First-principles data

Q: What does PBEsol give for Si: the Si(001) surface with 2 B and 4 H added, structure 3aeaa5?
A: The energy difference ΔE with respect to the starting configuration is -3.13 eV.